Calculated properties

With r²SCAN+U, we obtain for Mn2ScOsO6 [R3] an E_f of -2.2 eV per atom. Calculations on CoCrTe [F-43m] with DFT-PBEsol yield a magnetic moment per atom of 1.0 μB/atom. Calculations on RhVO4 [P21] with hybrid DFT (HSE06) yield a computed bandgap of 1.4 eV. Calculations on La2NiFeO6 [P21/c] with DFT (r2SCAN) yield an average volume per atom of 12 Å³/atom. Calculations on V2OCl2 [P-6m2] with r²SCAN+rVV10 yield a highest magnetic moment on any atom of 2.09 μB, a magnetization of 0.00 T and an energy change from FM to the most stable non-FM ordering of -420.4 meV per magnetic atom. With DFT (r2SCAN), we obtain for GdOF [R-3m] (gap: HSE06, wavelength: 589, thickness: 500) a computed E_P at the smallest direct gap of 0.07 eV. Calculations on BaNdCuSe3 [Cmcm] with DFT-PBE (remark: 4f moments left out) yield a magnetic moment per atom of 0.0 μB/atom. With the Bethe-Salpeter equation (on r²SCAN's bands), we obtain for Ba3(O2)F4 [C2/m] (gap: HSE06) an E_b^BSE (lowest singlet exciton) of 2.007 eV, an energy separation from S_1 to the first bright excitonic state of 1288 meV, a first bright exciton's total oscillator strength of 0.11 per nm³, a lowest bright exciton oscillator strength for optimally polarised light of 0.3 per nm³ and a singlet–triplet energy gap ΔE_ST of 1033.3 meV. With DFT-PBE, we obtain for Mn2Fe4Ir3Pt3 [P4/mmm] a highest magnetic moment on any atom of 3.57 μB, a magnetization of 0.00 T, a modulus of the electron spin polarization P(E_F) of 0.0 % and an energy change from FM to the most stable non-FM ordering of -230 meV per magnetic atom. With hybrid DFT (HSE06), we obtain for TiO2 [I4/mmm] a computed lowest direct bandgap of 4.97 eV. In experiments on TiO2 (anatase, I41/amd), the smallest direct gap is 3.5 eV. Calculations on Cs2Mn3Ag14 [R-3m] with DFT (r2SCAN) yield a highest magnetic moment on any atom of 4.27 μB, a magnetization of 0.38 T, a modulus of the electron spin polarization P(E_F) of 26 % and an energy change from FM to the most stable non-FM ordering of 13 meV per magnetic atom. Calculations on Cr2V3O6 [C2/m] with r²SCAN+U (remark: the magnetic order is undecided) yield a highest magnetic moment on any atom of 2.68 μB, a magnetization of 0.00 T, a modulus of the electron spin polarization P(E_F) of 0.0 % and an energy change from FM to the most stable non-FM ordering of -202 meV per magnetic atom. Calculations on Li3TcO5 [P4/nmm] with DFT (r2SCAN) yield an average volume per atom of 11 Å³/atom. With DFT-PBEsol, we obtain for TlMoCl4 [C2/m] a W (frontier d-orbital bandwidth) of 1.43 eV, a dominant hopping parameter t for the frontier d bands of 0.497 eV and an energy spread of the frontier d-orbital levels of 0.12 eV. Calculations on Co3Ni2Zn [P4/mmm] with DFT (r2SCAN) yield a magnetic moment per atom of 0.0 μB/atom. With DFT-PBE, we obtain for RbLaSe4 [P4/nbm] an E_f of -1.2 eV per atom.